Computed values

- NbHf₃O₈ (space group Pmm2, #25), neutral Hf vacancy (site 1 of 2), 24 atoms per supercell, pure elements as reference: SevenNet-l3i5 (machine-learned potential) formation energy 9.68 eV
- γ-CuI, neutral interstitial F, in the copper-rich limit, using a cell of 32 atoms: PET-MAD-S 1.6 (machine-learned potential) formation energy -2.23 eV
- Sc₃YB₈ (space group P6/mmm, #191), neutral Sc vacancy, 24 atoms per supercell, pure elements as reference: PET-OMAD-S (machine-learned potential) formation energy 5.54 eV
- TiZr₃N₄ (space group Pm3̄m, #221), neutral Ti on the Zr site, 32 atoms per supercell, pure elements as reference: DFT (PBEsol) formation energy 0.27 eV